Simulation summary

cesium samarium neptunium sulfide (Cs3Sm3NpS8) (R-3m) was studied in r2SCAN+rVV10 shifted to the HSE06 gap, where its n(0) equals 2.10, its optical permittivity ε_opt equals 4.39, its n at 589 nm equals 2.18, its birefringence Δn at long wavelengths equals 0.115, its optical anisotropy Δn (589 nm) equals 0.145 and its Abbe number (νd) equals 16.

Fe4NiGa2 intermetallic (R-3m) was studied in r²SCAN, where its distance between nearest iron atoms equals 2.40 Å, its shortest Fe–Ni bond length equals 2.48 Å and its shortest Fe–Ga bond length equals 2.49 Å.

Within r²SCAN, calcium manganese iridium phosphide (Ca2MnIr4P3) (P-4m2) is found to have an average Bader charge of Ca of 1.41 e, an average Bader charge of Mn of 0.77 e, an average Bader charge of Ir of -0.74 e and an average Bader charge of P of -0.21 e.

Sr2In5Sn4 intermetallic (C2/m) was studied in r²SCAN, where its optical absorption per unit volume of a small spherical particle in water between 400 and 700 nm equals 12 μm²/μm³ and its optical absorption per unit volume of a small spherical particle in water between 700 and 1350 nm equals 3.4 μm²/μm³.

bismuth zinc tantalum oxide (Bi3Zn2Ta3O14) (R-3m) was studied in r2SCAN shifted to the HSE06 gap, where its n(0) equals 2.35, its optical permittivity ε_opt equals 5.54, its n at 589 nm equals 2.45, its birefringence Δn at long wavelengths equals 0.081, its optical anisotropy Δn (589 nm) equals 0.099 and its Abbe number (νd) equals 19.

Within r²SCAN, WCr2 intermetallic (Fd-3m) is found to have a partial DOS of W 5d states at EF per eV and W atom of 1.43 and a partial DOS of Cr 3d states at EF per eV and Cr atom of 1.17.

Within r2SCAN+rVV10, C4H7I2NS2 (Cc) is found to have a linear pressure coefficient of Eg of 44.9 meV/GPa, a theoretical hydrostatic deformation potential of the gap (dE_g/dlnV) of -0.53 eV, a theoretical V(∂Eg^dir/∂V) of -0.04 eV and an incompressibility K of 11.7 GPa.

cadmium indium plutonium chloride (CdInPuCl6) (P-31c) was studied in r2SCAN+U, where its average Bader charge of Cd equals 1.23 e, its average Bader charge of In equals 0.85 e, its average Bader charge of Pu equals 2.07 e and its average Bader charge of Cl equals -0.69 e.